Sr₂Zr₇O₁₆ in R3̄, Sr_Zr defect, 18f position, fractional coordinates 0.0, 0.37, 0.89, synthesis conditions most favouring the defect by r2SCAN with HSE06 band edges (remark: further charges may be stable) -> formation energy with the Fermi level at midgap 0.85 eV
Zr8Co2IrCu in C222, (010) surface, ending in half a plane of Zr over 2 Zr by r2SCAN -> surface energy γ 1.81 J/m2
Y₂PdAu in P2₁/m, (001) slab, Y-terminated, with Pd beneath by r2SCAN -> WF 2.64 eV
Sr₄Nb₂O₉ in P6₃/m, Vac_O defect, on the 12i (0.08, 0.35, 0.6) site by HSE06 (remark: further charges may be stable) -> (+2/+1) thermodynamic transition level above the valence band edge 3.28 eV, (+2/+1) thermodynamic transition level below the conduction band edge 2.13 eV, (+1/0) thermodynamic transition level above the valence band edge 3.74 eV, (+1/0) thermodynamic transition level below the conduction band edge 1.67 eV